DFT results

LaIrCl in P-3m1
functional: r2SCAN+rVV10
atomic volume: 26.8 Å³ per atom

Mg2HfPd8 in C2/m
functional: r²SCAN
small-sphere absorption in water over the 400–700 nm range: 15 μm²/μm³
small-sphere absorption in water over the 700–1350 nm range: 4.8 μm²/μm³